At the DFT-r2SCAN level, the exchange of a host Si atom with a neighboring Si vacancy in platinum silicide (PtSi) (Pnma) (jump distance 3.56 Å, fractional displacement (0.14, -0.5, -0.5)) (remark: not checked against measurements; the crystal distorts easily, so it may depend on the cell) shows an energy barrier of 1.46 eV.

According to ωB97M-V//ωB97X-D3(BJ), CN⁺ formation from gaseous HCN⁺ by neutral loss of H (parent molecule: hydrogen cyanide) (remark: not checked against measurements) has a dissociation energy at 0 K of 6.11 eV.

At the RPBE on rescaled r2SCAN geometries level, the substitutional-interstitial Ta-O pair (Ta on the Al site) in Al (Fm$\bar{3}$m) (cell with 108 lattice sites, defect–defect distance 2.16 Å, 3 bridging host atoms, O 3-fold coordinated to Al) (remark: not checked against measurements; takes r2SCAN's k-mesh correction, which is too large for this functional; the interaction reaches far, so further shells and periodic images may matter) shows a binding energy (positive if they attract) of -0.506 eV.

According to r2SCAN+rVV10, one NH3 molecule on free-standing graphene with a six-atom hole (one ring) whose 6 rim atoms each carry one H has a zero-point correction to the energy relative to the free gas (at the transition state for passing through) of 0.129 eV.

According to r2SCAN with semicore states, an O atom (bonded to 1 In, 1 Ga and 1 Zn at 1.84 to 2.15 Å) in amorphous In-Ga-Zn oxide (In:Ga:Zn = 4:1:1) (defect-free, quenched sample 4) (remark: such values missed their lab check; a learned potential made the glass) has a quadrupole coupling C_Q of ¹⁷O of 6.26 MHz.

According to HISS, As incorporated on the O sublattice (As$_{\mathrm{O}}$) in alpha-quartz SiO$_{2}$ (M$_{tot}$ = 1 μ_B at q = +2, M$_{tot}$ = 0 μ_B at q = +1, metastable state at q = +2) (remark: the spin is unsure; a lower state was found; such values missed their lab check) has a vertical emission energy if radiative (electron capture at charge +2) of 5.54 eV, a vertical photoionization energy (electron release from charge +1) of 8.92 eV, a vertical emission energy if radiative (hole capture at charge +1) of 0.05 eV and a vertical photoionization energy (hole release from charge +2) of 3.44 eV.

According to ωB97M(2)//PBE0-D3(BJ), the gas-phase reaction Li(OMe) → LiH + HCHO (remark: not checked against measurements; the saddle lies below the separated products) has an activation enthalpy at 298 K (one step) of 164.7 kJ/mol.

According to transition-state theory on PBEsol with r2SCAN+rVV10's prefactor, a single Cu adatom at a B-type step on Cu(111) with Mg in every other edge site (remark: the same calculation in r2SCAN+rVV10 missed its lab check on barriers; the adatom is metastable, as it's lower once it enters or rearranges the surface; the added element's arrangement is assumed; only a scale, as the barrier is under 3 kT) has a rate per path of hopping on the terrace (100 °C) of 1.7e+11 s⁻¹, a rate per path of hopping on the terrace (250 °C) of 3.4e+11 s⁻¹ and a rate per path of hopping on the terrace (400 °C) of 5.1e+11 s⁻¹.

At the r2SCAN-D4/SMD//B3LYP-D4 with 12 explicit outer waters level, the aqueous-phase reaction [Pb(NH$_{3}$)$_{2}$(H$_{2}$O)$_{2}$]²⁺ + NH$_{3}$ → [Pb(NH$_{3}$)$_{3}$(H$_{2}$O)$_{2}$]²⁺ (remark: the same calculation in ωB97M-V/SMD missed its lab check; the method's mean absolute error on like measurements is 1.9 log units) shows a log10 of the binding constant at 25 °C of 2.1.

At the DFT-HSE06 level, yttrium zinc germanide (YZnGe) (P6$_{3}$/mmc) (DFT-r2SCAN optimised crystal structure) shows a product ρλ of resistivity and mean free path (constant mean free path, along a) of 35.8 ×10⁻¹⁶ Ω m², a product ρλ of resistivity and mean free path (constant mean free path, along c) of 56.7 ×10⁻¹⁶ Ω m² and a product ρλ of resistivity and mean free path (constant mean free path, from the conductivity's mean over directions) of 40.8 ×10⁻¹⁶ Ω m².

According to DFT-HSE06, a Zn atom (bonded to 3 O at 1.84 to 1.95 Å; 1.8 Å from the defect's centre; 1.6 Å into the amorphous InGaZn4O7 from the interface) at an O vacancy with added 2 H (charge +4; 0.1 Å into the amorphous InGaZn4O7 from the interface) in a stack of a-Al$_{2}$O$_{3}$/a-InGaZn$_{4}$O$_{7}$ stack (remark: one small model of the interface; includes a wider rearrangement of the stack; the passivant doesn't stay bonded at the defect) has an intrinsic-atomic-orbital (IAO) charge of Zn (ground state) of 1.46 e.

At the PW6B95-D3(BJ)//ωB97X-D3(BJ) level, the gas-phase reaction Si(CH3)3(N(CH3)2) + Si(CH3)(OSiH3)3 → Si(CH3)4 + Si(OSiH3)3(N(CH3)2) (second reactant: a molecular model of a methyl; surface modeled: a low-k organosilicate) (remark: not checked against measurements) shows a reaction enthalpy at 298 K of -6.6 kJ/mol.

At the DFT-HSE06 level, (W_Ga + H) near the a-SiO$_{2}$/a-InGaZnO$_{4}$ interface (model 2) (4.0 Å from interface 1 on the amorphous InGaZnO$_{4}$ side) (remark: one site in one model; shallow levels aren't counted) shows a stable charge across the gap of amorphous InGaZnO4 of 4 e.

According to DFT-r2SCAN, an intrinsic fault in the stacking of the (111) planes of a random zincblende Ga$_{0.75}$Al$_{0.25}$Sb alloy (without solute segregation) has an expansion normal to the fault of 0.034 Å.

According to transition-state theory on optB88-vdW//r2SCAN+rVV10, the reaction Ru(EtCp)(NC4H4) → Ru(EtCp)* + NC4H4* (Ru(EtCp)(NC4H4) = (ethylcyclopentadienyl)(pyrrolyl)ruthenium) at a full inhibitor layer of acetylacetone (enol) (bound by Hacac → C5H7O2* + ½ H2; 2.5 per nm²) on clean ruthenium (0001) surface (10 Pa gas pressure, 1.57 nm² cell) (remark: not checked against measurements; an unconfirmed saddle; the inhibitors move aside, over an unknown barrier; the product can fall back, so it assumes a further step that takes 1 s; the top may be a constrained point on the way into the layer; with estimated vibrations) has a log10 of the net rate per site in s⁻¹, ignoring competing reactions (150 °C) of -23.2, a log10 of the net rate per site in s⁻¹, ignoring competing reactions (250 °C) of -21.3 and a log10 of the net rate per site in s⁻¹, ignoring competing reactions (350 °C) of -20.0.

According to r2SCAN+rVV10, the reaction In-O + H2O → In-OH + H-O of one molecule with one In-O bond in In$_{2}$O$_{3}$ in non-crystalline form (at one 2.07 Å bond picked for a low transition state and for a low product, with the attacked In bonded to 5 O, and the leaving O to 3 In at angles of 90° and 143° to the bond, in the product) (remark: a learned potential made the glass; other bonds change too; the attacked bond doesn't fully break) has a Bader charge of the attacked In of 1.92 e, a Bader charge of the leaving O of -1.30 e, a Bader charge of the molecule's O of -1.31 e and a Bader charge of the transferred H of 0.62 e.